Computed values

r²SCAN predicts that Mn2TiSe4 (space group Cm) has a maximum local moment m_max of 4.21 μB, a magnetic polarization J of 0.00 T, an absolute value of the spin polarization at EF of 71 % and a magnetic energy difference ΔE = E_other − EFM (lowest-energy other order) of -69 meV per magnetic atom.
HSE06 predicts that Ag8PdGa7O16 (space group C2/m, no. 12) has a volumetric mass density of 7.28 g cm⁻³ and an energy above the convex hull of competing phases of 13 meV per atom.
r²SCAN predicts that interstitial S in Hf4TiN5 (space group R-3m) has a relaxation volume Ω_rel of an interstitial sulfur atom of 24.8 Å3 and a Δμ_tot of the cell upon incorporation of a single S atom of 0.00 μB.
r2SCAN+rVV10 predicts that CsHf2I9 (space group P2/c, no. 13) has a volumetric mass density of 5.46 g cm⁻³, an energy above the convex hull of competing phases of 3 meV per atom and a crystal binding energy relative to isolated atoms of 3.45 eV per atom.
r2SCAN+U predicts that LiZn7Ni8O16 (space group R-3m) has a mean atomic volume of 9 Å³ per atom.
r²SCAN predicts that Tm7Ta8MoC16 (space group P-1) has a ΔEf of -0.7 eV per atom.
r²SCAN gives Pt5Si2 (space group C2/c) a G-modulus of 33 GPa and a Young's modulus of 94 GPa.
r2SCAN+rVV10 gives Ag2MgSiTe4 (space group I-4, no. 82) a volumetric mass density of 5.26 g cm⁻³, an energy above the convex hull of competing phases of 18 meV per atom and a crystal binding energy relative to isolated atoms of 3.18 eV per atom.
r²SCAN predicts that the (1 1 -3) surface of DyPt3Si2 (space group C2/m, no. 12) has an electron work function of 4.5 eV.
r²SCAN gives AgCuHgGeTe4 (space group I-4, no. 82) a mean atomic volume of 30 Å³ per atom.
DD-r2SCANH with spin-orbit coupling gives ZnBeO2 (space group I-42d, no. 122) a theoretical band-gap energy of 6.1 eV.
HSE06 predicts that Li3CoMn2O6 (space group C2) has a theoretical band-gap energy of 2.6 eV.
r²SCAN gives TaMoBe4 (space group P-3m1, no. 164) a net spin moment of 0.0 Bohr magnetons per atom.
r²SCAN gives Zn2Si2As3P (space group C2, no. 5) a mean atomic volume of 21 Å³ per atom.
r²SCAN predicts that the (0 0 1) surface of MgZr4N5 (space group I4/m, no. 87) has an electron work function of 2.0 eV.
r²SCAN gives Hf4N3 (space group R3m, no. 160) a ΔEf of -1.6 eV per atom.
r²SCAN gives Os3PtAl4 (space group P4/mmm) a bulk modulus of 242 GPa.
PBEsol predicts that the (10-11) surface of Zr3Ti2Si3 (space group P63/mcm) has a specific surface energy of 2.4 J/m^2.
r²SCAN predicts that Ti4SiN3 (space group P63/mmc) has a γ (most stable face and termination, N-rich limit) of 1.65 J/m^2 and a Φ (lowest-energy face, lowest-energy termination, N-rich limit) of 3.22 eV.
r²SCAN gives the (01-18) surface of HfTi3N4 (space group R-3m) an electron work function of 2.5 eV.
PET-OMATPES, in a cluster expansion on structures that the potential relaxed and DFT didn't gives Fe6Ga2Al (space group C2/m) (pair: Fe Ga) an ordering energy from an MLIP-based cluster expansion of 82 meV per atom.
r2SCAN+U gives the (01-12) surface of BaCoO2 (space group P3_121, no. 152) (remark: with the H2O split) an E_ads(H2O) on a metal or metalloid ion of -2.20 eV.
r²SCAN predicts that ThMn2Ge2 (space group I4/mmm, no. 139) has a maximum local moment m_max of 3.60 μB, a magnetic polarization J of 0.00 T, an absolute value of the spin polarization at EF of 0.00 % and a magnetic energy difference ΔE = E_other − EFM (lowest-energy other order) of -135 meV per magnetic atom. As measured, ThMn2Ge2 (phase not stated) has an ordered moment of 1.8 μB (for Mn, 80 K, approximate, common to the compound series, neutron diffraction).
an estimate of Ce³⁺'s light (r2SCAN+U ΔSCF and a learned potential's force constants, scaled to measurement) predicts that Ba2MgF6 (space group I4/mmm, no. 139) has an estimated Ce³⁺ 5d→4f emission energy of 3.51 eV.